Calculated properties

[HISS] an O vacancy near the interface of amorphous SiO2 on amorphous InGaZnO4, 3.2 Å into the amorphous SiO2 from interface 1, at a site bonded to 2 Si (remark: one site in one model; shallow levels aren't counted; includes a wider rearrangement of the stack): q for E_VBM ≤ EF ≤ E_CBM in a-InGaZnO4 = 2 e
[HSE] defect complex of an oxygen vacancy and an added hydrogen atom near the a-Al2O3/a-InGaZnO4 heterointerface, z = 2.5 Å into amorphous InGaZnO4, with z = 0 at interface 2 (remark: one site in one model; shallow levels aren't counted; the passivant doesn't stay bonded at the defect; includes a wider rearrangement of the stack; its depth differs with its charge): q for E_VBM ≤ EF ≤ E_CBM in a-InGaZnO4 = 3 e